Simulation summary

adsorbate-free Mo(110), S atom (in C6H5S; bonded to C, and to 3 Mo of the surface) of reacted PhSH (split into C6H5S (on Mo) and H (on Mo)), coverage 0.89 per nm²
functional: r²SCAN ΔSCF on r²SCAN+rVV10 geometries
remark: its lab check passed, but had no case like this; other products may be lower
Fermi-referenced S 2p3/2 XPS binding energy calibrated to a single measured peak: 162.82 eV

Sb substituting for one Si atom in the outermost atomic layer of Si-terminated Mo3Si(110)
functional: BEEF-vdW on rescaled rev-vdW-DF2 geometries
remark: the same calculation in rev-vdW-DF2 missed its lab check on pure metals
reaction energy of Sb-for-Si substitution by SbH3 gas, with 3/2 H2(g) and solid Si as by-products: -1.84 eV
solute segregation energy (zero at the corresponding site 3.2 Å deep, negative where this site is more stable): -2.36 eV

intermediate in the aqueous cleavage of the Si-Si bond of SiH-Si across the dimer of a nine-atom cage cut from Si(100) and capped with H (a cluster model of silicon) by water, 3 further explicit waters, in pure water, direct path with no adduct; at this point: with the bond broken and a new group on the center
functional: ωB97M-V/SMD//B3LYP-D4
IAO charge on the central Si atom: 0.67 e
intrinsic atomic orbital (IAO) charge of the departing silicon: -0.39 e
Wiberg bond index of the newly formed Si–O bond: 0.71

amorphous phase of In-Ga-Zn-O with 1:1:2 cation stoichiometry, In atom (neighbours O at 2.02, 2.08, 2.11, 2.14 and 2.57 Å; nearest metal Zn at 3.06 Å; 5.0 Å from the defect) at an O vacancy (charge +1; the missing O was bonded to 2 In and 1 Ga; nearest metals In at 2.1 Å, Ga at 2.5 Å, In at 2.6 Å, Zn at 3.1 Å and In at 4.0 Å)
functional: HSE06 on r²SCAN geometries
remark: not checked against measurements; a learned potential made the glass; this method's Ga and In couplings were 30 to 70% too small in two measured radicals; the isotropic part lacks core polarization; this form is never the stable one in HSE06
¹¹⁵In Fermi contact hyperfine coupling: 56.3 MHz
smallest-magnitude principal value of the ¹¹⁵In hyperfine tensor: 54.9 MHz
middle eigenvalue of the In-115 hyperfine matrix (ordered by magnitude): 55.3 MHz
principal ¹¹⁵In hyperfine coupling constant of greatest magnitude: 58.6 MHz

hydrogenated a-Si containing 10 atomic percent hydrogen (represented by H12Si108), one Ar atom, at one cell's lowest site, centred 2.57 Å from the nearest atom of the undisturbed glass, closest contact Ar to H 2.65 Å, at rest
functional: r²SCAN+rVV10
remark: a learned potential made the glass
net Bader charge of the argon atom: -0.03 e
maximum displacement magnitude among the glass matrix atoms: 0.09 Å
glass strain energy: 0.01 eV

Ar–Ti pair (neutral atoms, isolated), lowest electronic state found, classical scattering by the repulsive part of the potential, Ti striking Ar at rest, by laboratory energy
functional: scalar-relativistic r²SCAN
remark: not checked against measurements
nuclear contribution to the stopping cross section at 220 eV: 377 eV Å²
nuclear contribution to the stopping cross section at 659 eV: 641 eV Å²
nuclear contribution to the stopping cross section at 2198 eV: 1030 eV Å²
nuclear contribution to the stopping cross section at 6595 eV: 1380 eV Å²

an isolated pair of neutral Ar and Y atoms, lowest electronic state found, relative to the separate atoms
functional: scalar-relativistic r²SCAN
remark: not checked against measurements
pair potential V(r) at r = 0.6 Å: 754.7 eV
pair potential V(r) at r = 0.7 Å: 475.5 eV
pair potential V(r) at r = 0.8 Å: 311.3 eV
pair potential V(r) at r = 0.9 Å: 205.8 eV
pair potential V(r) at r = 1 Å: 136.7 eV
pair potential V(r) at r = 1.1 Å: 93.26 eV

an isolated pair of neutral Mn and In atoms, lowest electronic state found, relative to the separate atoms
functional: scalar-relativistic ωB97M-V
remark: not checked against measurements
pair potential V(r) at r = 1.3 Å: 45.99 eV
pair potential V(r) at r = 1.4 Å: 31.04 eV
pair potential V(r) at r = 1.5 Å: 20.59 eV
pair potential V(r) at r = 1.6 Å: 13.73 eV
pair potential V(r) at r = 1.8 Å: 6.162 eV
pair potential V(r) at r = 2 Å: 2.840 eV

unsupported 6-cation-layer HfO2 (100) slab cleaved from the antipolar Pbca phase, indexed on a 10.0 × 5.2 × 5.0 Å cell, at +1.5% biaxial strain, bare
functional: one-shot HSE06 on r²SCAN+rVV10 orbitals and geometries
remark: not checked against measurements
excess energy of the equally strained parent bulk over the zero-strain bulk monoclinic polymorph (P21/c): 77.6 meV per cation

rhombohedral BTO, Ga at the Ti position, with the pure elements as reservoirs
functional: hybrid DFT (HSE06)
remark: a hybrid suits this metal reservoir poorly; not checked against measurements
formation energy ΔEf with the Fermi level at the center of the bandgap: 5.12 eV
preferred defect charge q with the electron chemical potential at mid-gap: -1 e
ΔEf(q = +1) with the Fermi energy at the VBM: 5.88 eV
ΔEf(q = -1) with the Fermi energy at the VBM: 7.26 eV

GaN(0001), with three F for every four top Ga atoms, etch step *GaF2 + HCl(g) → *GaF2-Cl + H (on 1 N) (HCl splitting its H-Cl bond), 1.05 nm² cell
functional: r²SCAN+rVV10
remark: other bonds change too; the polar slab has an unscreened field
ΔE_ZPE for the reaction, from isolated reactants to product: 0.16 eV

a-MoO3 with 4.1 OH/nm² (Mo native oxide model), reaction O-H* + MoO2Cl2 → O-MoO2Cl* + HCl at a full inhibitor layer of butylphosphonic acid (bound by BuPO3H2 + OH* → PC4H10O3* + H2O; 3.4 per nm²), less one molecule per cell,, 1.46 nm² cell, gas at 10 Pa
functional: transition-state theory on optB88-vdW//r²SCAN+rVV10
remark: not checked against measurements; from a constrained structure, not a true saddle; one patch of a glass that a learned potential made; the products lie above the transition state; the reference layer relaxed to a lower form; with estimated vibrations
log10(net TOF / s⁻¹) at 250 °C, without competing reactions: 1.0
log10(net TOF / s⁻¹) at 400 °C, without competing reactions: 0.5
log10(net TOF / s⁻¹) at 550 °C, without competing reactions: 0.3

F–Co pair (neutral atoms, isolated), lowest electronic state found, relative to the separate atoms
functional: scalar-relativistic LDA
remark: not checked against measurements
pair potential V(r) at r = 1.5 Å: -5.137 eV

Si0.5Ge0.5(100)-(2×1) with its dimer atoms each bearing one F, etch step (*Si)2(*SiF)GeF + H(g) → (*Si)(*SiF)GeHF + *Si• (H• breaking the Ge-Si back bond, from the Ge side), at a site where one Ge atom starts bonded to F at 1.74, Si at 2.40, Si at 2.41, Si at 2.46 Å, 1.22 nm² cell
functional: HSE06-D3(BJ)//r²SCAN+rVV10
remark: not checked against measurements; one random arrangement of the alloy; other bonds change too
energy change from the separated reactants to the product: -1.32 eV

wurtzite AlN co-doped with Mg (25% of cation sites) and Sn (25% of cation sites), stress-free, one quasi-random Al24Mg12Sn12N48 cell, single domain
functional: hybrid DFT (HSE06)
remark: not checked against measurements
piezoelectric coefficient e33: 1.56 C/m²
piezoelectric coefficient e31: -0.60 C/m²
piezoelectric coefficient e15: -0.38 C/m²
clamped-film piezoelectric coefficient e31,f: -1.14 C/m²

the Sc vacancy on Al-terminated L12 Al3Sc(110), ideal cut, lowest-energy termination
functional: RPBE
remark: not checked against measurements
effective formation energy with chemical potentials set by the stoichiometric bulk crystal at 300 °C: 1.00 eV